hexagonal Ru (P63/mmc), Ru-site Ge at an ⟨a⟩ edge dislocation of the prismatic slip system, Burgers vector 1/3⟨11-20⟩, line along [0001], glide plane (1-100), one defect per 8.5 Å of line by GGA-PBEsol => nearest-neighbor distance of Ge at the dislocation core 2.38 Å, Löwdin charge on Ge at the dislocation core -0.38 e, distance of the lowest-energy site from the dislocation core centre 0.7 Å, ΔV/V (Voronoi) of its most favorable site in the clean core 3.6 %